DFT results

wurtzite GaN alloyed with Sb at 8.33% of the cation sites (stress-free, one quasi-random Ga44Sb4N48 cell, lowest unconstrained path found for polarization reversal in 48 formula units) was studied in r2SCAN+rVV10 (remark: the saddle is unconfirmed), where its volume per cation site (at the transition state) equals 23.96 Å³, its c/a ratio (at the transition state) equals 1.660 and its theoretical band gap (at the transition state) equals 0.72 eV.
the gas-phase ion-pair formation e⁻ + iBu → CH3CH(CH)CH3⁺ (rearranged) + H⁻ + e⁻ (parent molecule: isobutyl radical) was studied in ωB97M-V//ωB97X-D3(BJ) (remark: not checked against measurements), where its thermochemical threshold energy at 0 K equals 9.35 eV.
A defect pair of N replacing O and C replacing O in bixbyite In₂O₃ (charge +3, C1 symmetry, local vibrational mode: the 7th highest of 7, in a phonon gap) was studied in r²SCAN, where its share of the mode's kinetic energy (on the defect's N) equals 0.22, its share of the mode's kinetic energy (on an O 1.32 Å from the defect's C) equals 0.20, its share of the mode's kinetic energy (on an O 1.35 Å from the defect's C) equals 0.15, its share of the mode's kinetic energy (on the defect's C) equals 0.05, its share of the mode's kinetic energy (on an In 2.22 Å from the defect's N) equals 0.02 and its angle of the motion from a ⟨110⟩ direction (for the defect's N) equals 18 degrees.
The band of the Si-H stretch of SiH bonded to three Si (one mode per cell) at the reacting site after the step H2O(g) → OH* + H* (at the two atoms of one dimer (bare Si and bare Si)) on clean 2×1-reconstructed Si(001) surface (2.4 nm² cell) was studied in rev-vdW-DF2 (remark: the product may have lower forms), where its mean length of the stretching bonds equals 1.505 Å.
MoO2Br2 adsorbed on bare Cu(111) (0.88 nm² cell) was studied in transition-state theory on rev-vdW-DF2//r2SCAN+rVV10 (remark: this method missed its lab check on desorption), where its Arrhenius activation energy of molecular desorption (250 °C) equals 1.01 eV, its log10 of the rate constant of molecular desorption in s⁻¹ (150 °C) equals 5.2, its log10 of the rate constant of molecular desorption in s⁻¹ (250 °C) equals 7.5, its log10 of the rate constant of molecular desorption in s⁻¹ (350 °C) equals 9.0 and its log10 of the rate constant of molecular desorption in s⁻¹ (450 °C) equals 10.1.
An O atom (bonded to 2 In and 1 Ga at 1.90 to 2.14 Å) in amorphous phase of In-Ga-Zn-O with 5:1:3 cation stoichiometry (defect-free, quenched sample 3) was studied in HSE06 on r2SCAN geometries (remark: such values missed their lab check; a learned potential made the glass), where its quadrupole coupling C_Q of ¹⁷O equals -4.04 MHz.
the aqueous cleavage of the Al-As bond of AlCl2(H2O)-AsH2 (a cluster model of AlAs) by acid hydrolysis with H3O⁺ (3 further explicit waters, etchant at 1 mol/L, hydrolysis) was studied in LC-ωPBE-D3(BJ)/SMD//B3LYP-D4 (remark: this method missed its lab check; includes the metal's uptake of water; the metal may hold too few waters), where its Gibbs energy of the reactant complex relative to the separated reactants (25 °C) equals 20.6 kJ/mol, its Gibbs energy of the first transition state relative to the separated reactants (H transfer, 25 °C) equals 34.0 kJ/mol, its Gibbs energy of the intermediate relative to the separated reactants (with the bond whole and no new group other than water on the metal, 25 °C) equals -63.1 kJ/mol and its Gibbs energy of the product complex relative to the separated reactants (25 °C) equals -70.2 kJ/mol.
Zn/Ta co-substituted wurtzite GaN with cation-site fractions of 4.17% Zn and 2.08% Ta (stress-free, one quasi-random Ga45Zn2TaN48 cell, single domain) was studied in r²SCAN (remark: the same calculation in r2SCAN+rVV10 missed its lab check), where its piezoelectric constant d33 equals 2.7 pm/V, its piezoelectric constant d31 equals -1.4 pm/V, its piezoelectric constant d15 equals -2.9 pm/V and its piezoelectric constant d33,f of a clamped film (along c) equals 1.98 pm/V.
The reaction O-SiH2(NHtBu)* → O-SiH2(NH2)* + Me2C=CH2 (alkene elimination; following O-H* + SiH2(NHtBu)2 → O-SiH2(NHtBu)* + tBuNH2; the grafted Si is bonded to one O of the surface) on α-cristobalite SiO₂(101) with single silanols (one OH per surface Si) at 4.9 per nm² (1.63 nm² cell) was studied in transition-state theory on ωB97M-V//r2SCAN+rVV10 with a CCSD(T) cluster correction (remark: not checked against measurements), where its log10 of the rate constant of crossing the barrier in s⁻¹ (100 °C) equals -15.7, its log10 of the rate constant of crossing the barrier in s⁻¹ (200 °C) equals -9.6, its log10 of the rate constant of crossing the barrier in s⁻¹ (300 °C) equals -5.6 and its log10 of the rate constant of crossing the barrier in s⁻¹ (400 °C) equals -2.8.
Within PBEsol on r2SCAN geometries, an O vacancy (2.0 Å into the monoclinic HfO2(010) from the electrode's outer plane; nearest its centre are Hf at 1.7 Å, Hf at 1.8 Å and O at 2.0 Å) in a stack of (010)-oriented monoclinic HfO₂ between two (001)-oriented TiN electrodes (remark: atoms' shifts narrowly missed their lab check; one small model of the interface; the stack has a lower, rebuilt form) is found to have an initial-state Hf 4f binding-energy shift caused by the defect (one atom 1.7 Å from the defect's centre) of 0.23 eV, an initial-state Hf 4f binding-energy shift caused by the defect (one atom 1.8 Å from the defect's centre) of 0.06 eV, an initial-state O 1s binding-energy shift caused by the defect (one atom 2.0 Å from the defect's centre) of 0.99 eV, an initial-state Ti 2p binding-energy shift caused by the defect (one atom 2.1 Å from the defect's centre) of -0.43 eV, an initial-state O 1s binding-energy shift caused by the defect (one atom 2.5 Å from the defect's centre) of -0.11 eV and an initial-state O 1s binding-energy shift caused by the defect (one atom 2.6 Å from the defect's centre) of 0.18 eV.
Li replacing Hf in monoclinic HfO₂ (net spin 1 μB at charge 0 and 0 μB at charge -1) was studied in DD-r2SCAN (remark: the host also self-traps holes; such values missed their lab check), where its vertical emission energy if radiative (hole capture at charge -1) equals 0.43 eV and its vertical photoionization energy (hole release from charge 0) equals 3.58 eV.
The reaction Ru(dmbd)(CO)3 → Ru(dmbd)(CO)3* (between the inhibitors; Ru(dmbd)(CO)3 = tricarbonyl(2,3-dimethylbutadiene)ruthenium) at a full inhibitor layer of acetylacetone (enol) (bound by Hacac → C5H7O2* + ½ H2; 2.5 per nm²), less one molecule per cell, on bare Ru(0001) (1.57 nm² cell, gas at 10 Pa) was studied in transition-state theory on rev-vdW-DF2//r2SCAN+rVV10 (remark: not checked against measurements; from a constrained structure, not a true saddle; the top may be a constrained point on the way into the layer; with estimated vibrations), where its log10 of the rate constant of the reaction from the adsorbed state in s⁻¹ (250 °C) equals 8.3.
an adatom of niobium on the C40 NbSi₂(101̄1) surface whose outermost layer is silicon (top atoms shifted to the lowest form found in the cut's own cell) was studied in RPBE (remark: not checked against measurements; its lowest form is Nb on Si's site plus Si adatom; this form of the face wouldn't be stable in equilibrium), where its effective formation energy (against the bulk, stoichiometric crystal at 300 °C) equals 1.07 eV.
Oᵢ diffusion in tantalum carbide (TaC) (Fm3̄m, #225) (under 1 bar of O2, as if the solution stayed dilute and no compound formed) was studied in RPBE + harmonic transition-state theory on rescaled r2SCAN geometries and vibrations (remark: not checked against measurements), where its log10 of the permeability in atoms/(m s) (100 °C) equals -28.2, its log10 of the permeability in atoms/(m s) (400 °C) equals -7.7 and its log10 of the permeability in atoms/(m s) (800 °C) equals 1.8.
the stepwise complex formation reaction [CeF₂(H₂O)₆]²⁺ + F⁻ ⇌ [CeF₃(H₂O)₅]⁺ + H₂O in aqueous medium was studied in r2SCAN-D4/SMD//B3LYP-D4 with no outer waters (remark: the same calculation in ωB97M-V/SMD missed its lab check; the method's mean absolute error on like measurements is 8.8 log units), where its log10 of the binding constant at 25 °C equals 22.9.
An O atom (bonded to 4 In and 1 Ga at 1.93 to 2.56 Å) in indium gallium oxide (amorphous, 2 In per 1 Ga) (defect-free, quenched sample 2) was studied in r2SCAN with semicore states (remark: such values missed their lab check; a learned potential made the glass; the sign means little, as η is near 1), where its quadrupole coupling C_Q of ¹⁷O equals -0.71 MHz.
Within r2SCAN+rVV10, HfO₂:Nb,N (P21/c monoclinic) with 6.25% cation-site Nb and 3.12% anion-site N (stress-free, one quasi-random Hf30Nb2O62N2 cell) (remark: not checked against measurements) is found to have an energy relative to the polar Pca21 phase of -52.7 meV per formula unit.
Within HSE06 on r2SCAN+rVV10 geometries, antipolar orthorhombic (Pbca) HfO2 with La on 6.25% of the cation sites, Sc on 6.25% of the cation sites and compensating vacancies on 3.12% of the O sites (stress-free, one quasi-random Hf28La2Sc2O62 cell) (remark: not checked against measurements) is found to have an energy relative to the polar Pca21 phase of -8.2 meV per formula unit.
Interstitial H in zinc-blende AlP (F-43m) (charge +1, no free-carrier scattering, 1e20 defects/cm³) was studied in r2SCAN + T-matrix and Boltzmann transport (remark: this method missed its lab check on dopants that give free carriers; the defect's scattering is probably a little low; rough, as an atom is too loosely held to be harmonic), where its lattice thermal conductivity at 200 K equals 49.7 W/(m K), its lattice thermal conductivity at 400 K equals 32.5 W/(m K) and its lattice thermal conductivity at 600 K equals 23.8 W/(m K).
Within HSE06 (partly with r2SCAN force constants) + T-matrix and Boltzmann transport, Nb replacing Si in beta-Si₃N₄ (P6₃/m, #176) (charge +1, no free-carrier scattering, 1e20 defects/cm³) (remark: the same calculation in r2SCAN missed its lab check on dopants that give free carriers; this method makes the pure crystal's conductivity far too high) is found to have a mean phonon-defect scattering rate from the mass change alone (2 THz) of 0.83 ns⁻¹, a mean phonon-defect scattering rate from the mass change alone (3 THz) of 7.3 ns⁻¹, a mean phonon-defect scattering rate from the mass change alone (4 THz) of 25 ns⁻¹, a mean phonon-defect scattering rate from the mass change alone (6 THz) of 160 ns⁻¹, a mean phonon-defect scattering rate from the mass change alone (8 THz) of 88 ns⁻¹ and a mean phonon-defect scattering rate from the mass change alone (12 THz) of 60 ns⁻¹.
Within GGA-PBEsol, a 6-atom Pd cluster on bare TiN(111), ending in Ti (lowest flat-lying form) (remark: the slab's magnetism may be an artefact) is found to have a shortest Pd-Pd distance within the cluster of 2.79 Å, a shortest distance to a surface Ti atom of 2.51 Å, a net Bader charge on the cluster of -4.41 e, a net Hirshfeld spin moment on the cluster of 0.0 μB and an adhesion energy against the free cluster frozen in this shape (positive if bound) of 22.23 eV.
an additional F atom in a-WN (mean over cells, without zero-point energy) was studied in r²SCAN (remark: not checked against measurements; a cell of the glass isn't fully settled; for H in metallic glasses such barriers are mostly above the measured ones; a learned potential made the glass), where its activation energy of permeation (per atom, from F2 gas) equals -0.06 eV and its activation energy of diffusion equals 2.76 eV.
Within binary-encounter-Bethe (BEB) theory on Hartree-Fock orbitals with an ωB97M-V threshold, gaseous c-C3F6O (name: hexafluoropropylene oxide) (remark: not checked against measurements) is found to have a total electron-impact ionization cross section at 15 eV of 0.108 Å², a total electron-impact ionization cross section at 20 eV of 0.613 Å², a total electron-impact ionization cross section at 30 eV of 3.37 Å², a total electron-impact ionization cross section at 50 eV of 7.24 Å², a total electron-impact ionization cross section at 70 eV of 9.12 Å² and a total electron-impact ionization cross section at 100 eV of 10.2 Å².
the product complex of the gas-phase ligand exchange WF6 + Zn(C2H5)2 → W(C2H5)F5 + Zn(C2H5)F (singlet) was studied in PW6B95-D3(BJ)//ωB97X-D3(BJ) (remark: not checked against measurements), where its enthalpy at 298 K relative to the separated reactants equals -70.2 kJ/mol.
Within rev-vdW-DF2//r2SCAN+rVV10, the removal of one surface atom as MoF6(g) on monolayer MoS₂ with 5.7 × 10¹⁴ cm⁻² of its sulfur atoms replaced by fluorine (1.40 nm² cell) (remark: not checked against measurements; a rebuilt layer, which a real surface needn't reach; an upper bound; its electronic state is in doubt) is found to have a removal energy (at the easiest site found, with any ligands taken from the surface) of 12.30 eV.
Within rev-vdW-DF2, dissociation of adsorbed N₂ into 2 adsorbed N atoms on Ir(211) at a F precoverage of 11.0 nm⁻² (1.09 nm² cell) (remark: not checked against measurements; the layer rearranges into a higher form than its reference, and a lower one may exist) is found to have a reaction energy (each species adsorbed separately) of 1.74 eV.
Within scalar-relativistic ωB97M-V, an isolated system of one neutral carbon atom and one neutral hafnium atom (lowest electronic state found, spin-unrestricted) (remark: unlike r2SCAN's) is found to have a net number of unpaired spins (0.25 Å apart) of 2, a net number of unpaired spins (0.3 Å apart) of 2, a net number of unpaired spins (0.35 Å apart) of 2, a net number of unpaired spins (0.6 Å apart) of 2, a net number of unpaired spins (0.9 Å apart) of 0.00 and a net number of unpaired spins (1.1 Å apart) of 0.00.
Within r2SCAN+rVV10, an unsupported (110) nanosheet of 10 cation layers taken from cubic rock-salt MgO (Fm-3m) (2×2 cell, with 2 × (O replaced by NH) on each face per 50 Å² cell) (remark: not checked against measurements; sensitive to the arrangement of H; the k-mesh can miss a band edge) is found to have an ionisation energy (face with the higher vacuum level) of 4.21 eV, an ionisation energy (face with the lower vacuum level) of 3.99 eV, an electron affinity (face with the higher vacuum level) of 2.37 eV, an electron affinity (face with the lower vacuum level) of 2.15 eV and a theoretical band gap (counting any surface states) of 1.84 eV.
The reaction Si-N + H2O → Si-OH + H-N of one molecule with one Si-N bond in amorphous SiOCN containing 11 atomic percent hydrogen (modeled as Si₄₀O₄₀N₁₈C₁₀H₁₄) (at one 1.73 Å bond picked as typical, with the attacked Si bonded to 2 O, 1 N and 1 C, and the leaving N to 3 Si at angles of 116° and 118° to the bond) was studied in r2SCAN+rVV10 (remark: this method missed its lab check on reaction energies; the glass is a bond-switching model; the attacked bond doesn't fully break), where its reaction energy (from the free gas and the empty glass, negative if favourable) equals 0.84 eV.
Within harmonic transition-state theory on r2SCAN+rVV10//rev-vdW-DF2, the elementary step CNH₂* → CNH* + H* on the Ni-terminated (100) surface of δ-Ni₂Si (axes b < a < c) (remark: the same calculation in rev-vdW-DF2 missed its lab check on barriers) is found to have a log10 of the forward rate constant in s⁻¹ (200 °C) of 2.5, a log10 of the forward rate constant in s⁻¹ (300 °C) of 4.5, a log10 of the forward rate constant in s⁻¹ (400 °C) of 6.0 and a log10 of the backward rate constant in s⁻¹ (300 °C, per site at unit coverages) of 0.8.
Within BEEF-vdW on rescaled rev-vdW-DF2 geometries, Sb substituting for one Si atom in the top layer of the Co/Si-terminated CoSi(100) surface (remark: the same calculation in rev-vdW-DF2 missed its lab check on pure metals) is found to have a segregation energy (from the like site 4.4 Å deep, negative if this site is favored) of -2.79 eV.
Within HSE, Re replacing Zn in zinc telluride (ZnTe) (F4̄3m, #216) (remark: a charge may not be stable) is found to have a zero phonon line (hole capture at charge -1) of 1.98 eV, a relaxation energy (hole capture at charge -1) of 0.18 eV, a mean phonon energy (hole capture at charge -1) of 18 meV, a lower bound on the Huang Rhys factor (hole capture at charge -1) of 10.3, a classical barrier to nonradiative capture (hole capture at charge -1) of 4.41 eV and an emission peak if radiative (hole capture at charge -1) of 1.80 eV.